Relaxed structures from a DFT study of the Al vacancy at the perfect basal screw dislocation in AlN (P63mc)

They can include metastable forms and reference structures, such as a clean host or a free molecule. Learned potentials proposed many of the starting structures, and made any amorphous part.

The defect in the dipole's cell (Al287N288, charge +1, net moment 2 μB), relaxed in r2SCAN:
575
Lattice="16.2484 -14.9327 1.5532 16.1962 14.9327 -1.5536 0 0 12.4276" pbc="T T T"
N 22.732 7.173 -0.705
Al 10.144 7.736 -0.571
Al 20.936 7.772 -0.519
N 20.939 9.667 -0.478
N 20.936 4.72 -0.443
Al 11.949 5.274 -0.386
N 11.94 7.168 -0.427
N 17.332 7.181 -0.391
Al 15.536 7.766 -0.367
N 15.537 9.661 -0.355
Al 11.951 10.225 -0.416
Al 17.33 10.256 -0.362
N 15.543 4.688 -0.3
Al 17.331 5.288 -0.328
N 17.325 12.152 -0.285
N 11.93 2.192 -0.176
N 17.325 2.198 -0.175
Al 15.53 2.792 -0.162
Al 15.535 12.738 -0.246
Al 25.596 0.329 -0.017
Al 22.473 0.51 -0.009
N 15.555 -0.297 0.094
N 20.895 -0.331 0.067
Al 11.958 0.291 0.142
Al 17.331 0.301 0.055
N 3.772 2.205 0.19
Al 29.054 2.795 0.188
N 11.96 -2.794 0.343
Al 15.551 -2.196 0.25
N 10.2 -0.303 0.338
Al 20.944 -2.253 0.403
N 23.941 -0.437 0.421
N 25.451 2.205 0.357
Al 10.174 -2.188 0.487
Al 7.441 2.793 0.527
N 10.158 -5.267 0.604
N 7.438 4.691 0.599
Al 25.452 5.277 0.574
Al 22.734 -4.767 0.703
N 22.692 -2.896 0.773
Al 23.645 7.774 0.827
Al 6.535 -4.666 0.905
N 6.521 -2.769 0.946
Al 23.699 2.787 0.887
N 23.657 4.666 0.877
N 26.405 -5.303 0.982
Al 9.229 5.261 0.969
N 9.224 7.16 0.97
Al 20.028 5.298 1.125
N 20.029 7.185 1.053
Al 12.845 7.752 1.136
N 12.85 9.644 1.142
Al 20.027 10.257 1.095
N 28.215 -2.816 1.25
Al 4.731 -2.195 1.164
Al 26.442 -2.223 1.169
N 9.179 2.191 1.232
N 12.852 4.683 1.193
N 18.243 4.691 1.228
Al 14.643 5.277 1.242
N 14.64 7.172 1.188
Al 18.231 7.773 1.154
N 18.233 9.666 1.18
Al 14.642 10.243 1.207
Al 6.479 0.329 1.303
N 20.027 2.184 1.255
Al 18.226 2.796 1.35
N 14.649 12.137 1.297
Al 18.227 12.741 1.278
N 4.718 -0.298 1.375
N 26.549 -0.332 1.412
N 14.632 2.194 1.409
Al 12.841 2.789 1.363
N 31.778 -0.295 1.455
Al 1.122 0.302 1.47
Al 28.27 0.298 1.487
N 18.25 -0.301 1.63
Al 14.649 0.295 1.63
Al 20.018 0.294 1.62
N 14.644 -12.737 1.68
Al 18.238 -12.135 1.706
N 12.873 -0.3 1.711
N 28.175 2.196 1.745
N 18.249 -10.237 1.848
N 14.656 -2.788 1.822
Al 18.238 -2.204 1.826
Al 4.681 2.809 1.789
N 12.861 -10.245 1.908
Al 14.657 -9.651 1.853
Al 20.041 -9.647 1.943
N 14.65 -7.756 1.914
Al 18.243 -7.169 1.938
N 18.243 -5.273 1.924
Al 14.653 -4.683 1.908
N 20.022 -2.797 1.95
Al 12.863 -2.196 1.868
Al 9.22 0.276 1.885
N 6.436 2.182 1.947
Al 26.398 2.798 1.913
N 20.038 -7.756 2.037
Al 12.856 -7.165 1.977
N 12.86 -5.274 1.986
Al 20.035 -4.699 2.013
N 23.896 -0.534 2.024
N 9.24 -7.761 2.148
N 9.236 -2.772 2.085
N 26.372 4.682 2.092
Al 6.503 5.267 2.147
Al 9.247 -4.67 2.172
Al 23.677 -7.196 2.276
N 23.692 -5.292 2.275
Al 23.715 -2.399 2.304
N 7.453 -5.261 2.432
N 22.733 7.17 2.4
Al 25.506 -4.749 2.534
Al 7.454 -2.182 2.488
N 22.707 2.089 2.527
Al 22.737 5.276 2.45
Al 10.143 7.737 2.547
N 10.158 4.681 2.566
Al 20.938 7.774 2.588
N 20.94 9.668 2.628
N 25.511 -2.862 2.657
N 3.821 -2.781 2.718
N 7.502 -0.29 2.706
N 20.949 4.681 2.664
Al 11.948 5.272 2.723
N 11.939 7.166 2.684
N 17.332 7.177 2.714
Al 15.537 7.764 2.742
Al 11.948 10.222 2.693
Al 17.331 10.254 2.747
Al 29.112 -2.211 2.832
Al 10.152 2.794 2.776
Al 20.933 2.785 2.773
N 15.544 4.687 2.808
Al 17.333 5.283 2.777
N 15.538 9.658 2.759
N 17.328 12.149 2.826
Al 25.558 0.235 2.934
N 11.93 2.192 2.93
N 17.328 2.195 2.927
Al 15.533 2.79 2.943
Al 15.538 12.736 2.869
N 2.024 -0.293 2.999
N 29.144 -0.312 3.013
Al 3.806 0.313 2.98
Al 30.908 0.298 3.046
N 17.341 -12.733 3.236
Al 15.555 -12.139 3.249
N 15.561 -0.296 3.199
N 20.971 -0.328 3.204
Al 11.958 0.291 3.249
Al 17.342 0.299 3.16
Al 22.729 0.273 3.27
N 3.773 2.204 3.3
Al 29.081 2.799 3.306
N 15.557 -10.243 3.392
Al 17.35 -9.648 3.409
N 11.961 -2.794 3.45
N 17.344 -2.785 3.39
Al 15.552 -2.195 3.359
N 10.199 -0.302 3.444
N 25.432 2.147 3.439
N 20.954 -10.225 3.496
Al 11.968 -9.647 3.491
N 11.95 -7.754 3.538
N 17.346 -7.753 3.484
Al 15.552 -7.165 3.468
N 15.553 -5.271 3.464
Al 11.957 -4.685 3.546
Al 17.345 -4.682 3.468
Al 20.957 -2.231 3.496
Al 20.951 -7.178 3.607
N 20.956 -5.278 3.585
Al 10.175 -2.187 3.594
Al 7.442 2.793 3.637
Al 10.156 -7.161 3.685
N 10.16 -5.266 3.71
N 7.439 4.689 3.709
Al 25.451 5.284 3.68
N 22.751 -7.763 3.801
Al 22.751 -4.726 3.807
N 22.734 -2.827 3.814
Al 23.645 7.779 3.932
Al 6.535 -4.663 4.012
Al 23.676 2.767 4
N 23.663 4.662 3.976
N 26.402 -5.303 4.106
N 6.521 -2.767 4.053
Al 9.227 5.265 4.077
N 9.217 7.164 4.08
Al 20.027 5.287 4.221
N 20.027 7.179 4.152
Al 12.841 7.757 4.246
Al 20.027 10.258 4.203
Al 4.731 -2.194 4.273
Al 26.427 -2.233 4.25
N 9.179 2.19 4.34
N 12.849 4.686 4.302
N 18.238 4.692 4.333
Al 14.64 5.279 4.348
N 14.636 7.174 4.296
Al 18.231 7.77 4.259
N 12.842 9.65 4.255
N 18.233 9.664 4.289
Al 14.635 10.246 4.315
N 28.206 -2.818 4.353
N 26.478 -0.345 4.446
Al 6.478 0.329 4.412
N 20.013 2.191 4.367
N 14.631 12.143 4.406
Al 18.226 12.741 4.388
N 4.718 -0.298 4.484
N 14.629 2.195 4.513
Al 12.839 2.791 4.47
Al 18.224 2.795 4.454
N 31.791 -0.298 4.583
Al 1.128 0.304 4.586
Al 28.223 0.288 4.57
N 18.261 -0.296 4.732
Al 14.65 0.296 4.734
Al 20.044 0.303 4.713
N 14.667 -12.736 4.794
Al 18.241 -12.133 4.815
N 12.874 -0.299 4.817
N 28.163 2.191 4.84
N 14.657 -2.787 4.93
Al 18.252 -2.197 4.931
Al 4.682 2.812 4.897
N 12.873 -10.241 5.019
N 18.253 -10.234 4.956
Al 14.665 -9.648 4.962
N 14.654 -7.754 5.022
Al 18.249 -7.163 5.046
N 18.254 -5.267 5.03
Al 14.655 -4.682 5.016
Al 12.865 -2.195 4.975
N 23.748 -0.309 5.008
Al 9.221 0.276 4.993
Al 26.387 2.8 4.991
Al 20.045 -9.639 5.051
N 20.045 -7.745 5.146
Al 12.86 -7.163 5.084
N 12.862 -5.272 5.093
Al 20.047 -4.682 5.121
N 20.043 -2.784 5.055
N 6.435 2.181 5.056
N 9.237 -2.77 5.191
N 26.378 4.688 5.186
N 9.24 -7.754 5.253
Al 9.248 -4.667 5.278
Al 23.685 -2.2 5.344
Al 6.505 5.276 5.254
Al 23.673 -7.177 5.386
N 23.68 -5.273 5.381
N 7.455 -5.257 5.536
Al 22.731 5.29 5.543
N 22.73 7.183 5.499
Al 25.475 -4.696 5.632
Al 7.454 -2.183 5.596
N 22.676 2.191 5.64
Al 10.131 7.762 5.649
N 25.459 -2.794 5.74
N 10.156 4.684 5.673
Al 20.934 7.772 5.69
N 20.938 9.668 5.734
N 3.82 -2.781 5.826
N 7.503 -0.29 5.814
N 20.937 4.709 5.772
Al 11.943 5.281 5.83
N 11.928 7.178 5.791
N 17.328 7.181 5.82
Al 15.533 7.768 5.848
Al 11.928 10.241 5.797
Al 29.09 -2.204 5.937
Al 25.45 0.282 5.938
Al 10.152 2.797 5.884
Al 20.915 2.818 5.88
N 15.538 4.69 5.914
Al 17.328 5.287 5.88
N 15.533 9.664 5.866
Al 17.327 10.256 5.853
N 17.318 12.152 5.932
N 11.929 2.192 6.037
N 17.315 2.199 6.029
Al 15.525 2.794 6.047
Al 15.525 12.74 5.975
N 2.025 -0.293 6.114
N 29.097 -0.306 6.114
Al 3.807 0.314 6.09
Al 30.879 0.297 6.151
N 17.347 -12.731 6.348
N 15.558 -0.296 6.302
N 20.956 -0.292 6.312
Al 17.337 0.303 6.253
Al 15.562 -12.137 6.364
Al 11.957 0.291 6.355
Al 22.698 0.377 6.402
N 3.774 2.205 6.407
Al 29.064 2.797 6.408
N 15.562 -10.241 6.503
Al 17.354 -9.644 6.517
N 17.353 -2.783 6.494
Al 15.558 -2.194 6.465
N 25.415 2.192 6.514
N 20.956 -10.221 6.604
Al 11.971 -9.643 6.595
N 11.952 -7.75 6.644
N 17.35 -7.749 6.591
Al 15.555 -7.164 6.576
N 15.558 -5.269 6.571
Al 17.351 -4.679 6.573
N 11.961 -2.793 6.556
Al 20.958 -2.186 6.609
N 10.2 -0.303 6.551
Al 20.961 -7.157 6.714
N 20.972 -5.255 6.693
Al 11.959 -4.683 6.653
Al 10.175 -2.188 6.701
Al 7.442 2.794 6.743
Al 10.159 -7.152 6.789
N 10.161 -5.26 6.815
N 7.439 4.689 6.813
Al 25.462 5.306 6.776
N 22.753 -7.754 6.911
Al 22.761 -4.651 6.904
N 22.75 -2.737 6.91
Al 23.677 2.861 7.043
Al 23.643 7.768 7.04
Al 6.535 -4.667 7.12
N 23.677 4.739 7.066
N 26.378 -5.268 7.204
N 6.521 -2.769 7.16
Al 9.223 5.275 7.18
N 9.208 7.178 7.181
Al 26.377 -2.194 7.339
Al 20.016 5.299 7.326
N 20.023 7.189 7.26
Al 12.836 7.768 7.35
Al 20.026 10.256 7.308
Al 4.732 -2.195 7.38
N 9.178 2.189 7.447
N 12.847 4.689 7.407
N 18.226 4.701 7.438
N 14.631 7.18 7.402
Al 18.228 7.774 7.365
N 12.833 9.665 7.356
N 18.231 9.668 7.394
Al 14.627 10.253 7.42
N 28.165 -2.795 7.457
N 26.379 -0.302 7.514
Al 6.48 0.329 7.518
N 19.978 2.207 7.464
Al 14.637 5.283 7.454
N 14.611 12.153 7.511
Al 18.225 12.742 7.491
N 4.72 -0.298 7.591
N 14.627 2.196 7.621
Al 12.837 2.793 7.576
Al 18.201 2.806 7.556
N 31.767 -0.295 7.689
Al 1.114 0.303 7.692
Al 28.159 0.297 7.661
N 18.238 -0.295 7.831
Al 14.648 0.296 7.838
Al 20.013 0.333 7.783
N 14.653 -12.736 7.899
Al 18.242 -12.131 7.925
N 12.873 -0.299 7.923
N 28.136 2.195 7.942
N 14.658 -2.787 8.034
Al 18.258 -2.194 8.039
Al 4.682 2.812 8.002
N 12.868 -10.243 8.126
N 18.256 -10.231 8.064
Al 14.662 -9.649 8.069
N 14.653 -7.755 8.128
N 18.259 -5.265 8.138
Al 14.655 -4.682 8.121
Al 12.865 -2.194 8.081
N 23.746 -0.169 8.084
Al 9.222 0.276 8.099
Al 26.363 2.812 8.08
Al 20.047 -9.631 8.157
Al 12.859 -7.163 8.192
Al 18.251 -7.161 8.153
N 12.862 -5.272 8.2
Al 20.054 -4.677 8.227
N 20.055 -2.786 8.167
N 6.436 2.181 8.162
N 20.05 -7.733 8.252
N 9.236 -2.772 8.299
N 26.367 4.692 8.292
N 9.249 -7.738 8.356
Al 9.246 -4.672 8.386
Al 6.504 5.275 8.354
Al 23.666 -7.149 8.49
N 23.666 -5.23 8.491
Al 23.638 -2.078 8.493
N 7.453 -5.262 8.645
N 22.675 2.405 8.606
N 22.727 7.17 8.614
Al 25.459 -4.656 8.735
Al 7.454 -2.184 8.703
Al 22.726 5.263 8.655
Al 10.132 7.764 8.745
N 25.423 -2.742 8.849
N 10.155 4.686 8.775
Al 20.935 7.771 8.798
N 20.938 9.667 8.841
N 3.819 -2.781 8.932
N 7.503 -0.291 8.921
N 20.917 4.717 8.879
Al 11.943 5.281 8.935
N 11.928 7.179 8.894
N 17.328 7.185 8.928
Al 11.925 10.253 8.902
Al 29.063 -2.196 9.038
Al 25.371 0.355 9.041
Al 10.152 2.797 8.988
Al 20.897 2.811 8.957
N 15.538 4.691 9.02
Al 17.326 5.292 8.989
Al 15.533 7.771 8.953
N 15.533 9.666 8.966
Al 17.327 10.257 8.958
N 17.319 12.153 9.035
N 11.929 2.192 9.144
N 17.314 2.2 9.141
Al 15.527 12.74 9.074
N 2.023 -0.293 9.214
N 29.038 -0.296 9.213
Al 3.805 0.314 9.194
Al 15.523 2.794 9.156
Al 30.846 0.295 9.255
N 15.552 -0.296 9.409
N 20.765 -0.35 9.381
Al 17.328 0.301 9.358
N 17.338 -12.731 9.453
Al 15.55 -12.141 9.47
Al 11.958 0.291 9.462
N 3.772 2.205 9.512
Al 29.045 2.788 9.513
N 15.557 -10.244 9.61
Al 17.349 -9.647 9.623
N 17.349 -2.783 9.597
Al 15.555 -2.194 9.569
N 25.396 2.203 9.632
N 20.956 -10.223 9.707
Al 11.964 -9.646 9.703
N 17.346 -7.752 9.694
Al 15.552 -7.165 9.682
N 15.556 -5.27 9.677
Al 17.348 -4.68 9.676
N 11.961 -2.793 9.663
Al 20.967 -2.191 9.738
N 10.2 -0.304 9.659
N 11.951 -7.752 9.752
Al 20.966 -7.149 9.821
N 20.988 -5.234 9.806
Al 11.957 -4.683 9.76
Al 10.175 -2.189 9.807
Al 7.442 2.794 9.848
Al 10.157 -7.156 9.9
N 10.161 -5.261 9.926
N 7.438 4.692 9.918
Al 25.439 5.282 9.886
N 22.752 -7.755 10.009
Al 22.778 -4.619 10.032
N 22.797 -2.629 10.12
Al 23.636 2.764 10.123
Al 23.64 7.771 10.144
Al 6.534 -4.667 10.225
N 23.653 4.674 10.197
N 26.379 -5.265 10.294
N 6.521 -2.769 10.266
Al 9.226 5.269 10.285
N 9.216 7.172 10.284
Al 20.016 5.306 10.432
N 20.024 7.192 10.371
Al 20.027 10.256 10.415
Al 4.731 -2.195 10.485
Al 26.344 -2.19 10.459
N 12.85 4.686 10.511
N 18.23 4.701 10.548
N 14.635 7.177 10.508
Al 12.84 7.763 10.452
Al 18.228 7.776 10.474
N 12.841 9.659 10.451
N 18.231 9.669 10.5
Al 14.635 10.25 10.524
N 28.146 -2.774 10.567
Al 6.479 0.33 10.623
N 9.178 2.19 10.553
N 19.997 2.213 10.581
Al 14.64 5.281 10.562
N 14.629 12.147 10.612
Al 18.226 12.741 10.596
N 4.719 -0.298 10.696
N 26.239 -0.284 10.682
N 14.63 2.196 10.731
Al 12.839 2.791 10.683
Al 18.204 2.809 10.664
N 31.768 -0.295 10.777
Al 1.114 0.302 10.791
Al 28.116 0.287 10.779
N 18.221 -0.298 10.947
Al 14.649 0.296 10.948
Al 19.97 0.337 10.901
N 14.635 -12.739 11.004
Al 18.239 -12.133 11.029
N 12.873 -0.3 11.031
N 14.656 -2.787 11.14
Al 18.245 -2.201 11.144
N 28.119 2.185 11.054
Al 4.681 2.812 11.108
N 12.86 -10.25 11.234
N 18.252 -10.234 11.169
Al 14.655 -9.653 11.175
N 14.65 -7.757 11.234
N 18.249 -5.271 11.241
Al 14.653 -4.682 11.228
Al 12.864 -2.195 11.188
Al 9.221 0.275 11.205
Al 26.35 2.808 11.197
Al 20.044 -9.639 11.257
N 20.043 -7.744 11.345
Al 12.857 -7.164 11.298
Al 18.245 -7.167 11.256
N 12.861 -5.273 11.307
Al 20.04 -4.695 11.334
N 20.036 -2.799 11.273
N 6.436 2.183 11.268
N 9.236 -2.772 11.406
N 26.36 4.688 11.401
N 9.238 -7.754 11.464
Al 9.245 -4.67 11.494
Al 6.504 5.271 11.463
Al 23.67 -7.177 11.584
N 23.681 -5.266 11.587
N 7.452 -5.261 11.752
Al 23.722 -2.257 11.83
Al 7.453 -2.183 11.809
N 22.686 2.203 11.809
Al 22.738 5.279 11.764
Al 25.487 -4.716 11.855
N 10.157 4.684 11.883
N 3.82 -2.781 12.038
N 25.491 -2.821 12
N 7.502 -0.29 12.027
Al 29.086 -2.2 12.142
Al 10.152 2.795 12.094
Al 20.886 2.856 12.07
N 2.023 -0.293 12.316
N 29.08 -0.299 12.295
Al 3.805 0.314 12.299
Al 30.871 0.296 12.346
N 17.335 -12.733 12.556
Al 15.547 -12.141 12.57
N 15.555 -10.245 12.713
Al 17.348 -9.649 12.729
N 17.344 -2.786 12.706
N 20.953 -10.221 12.813
Al 11.958 -9.646 12.808
N 17.346 -7.754 12.802
Al 15.55 -7.167 12.788
N 15.553 -5.272 12.784
Al 17.344 -4.685 12.785
N 11.947 -7.753 12.858
Al 20.943 -7.189 12.926
N 20.94 -5.297 12.908
Al 11.956 -4.686 12.866
Al 10.152 -7.163 13.005
N 22.75 -7.756 13.115
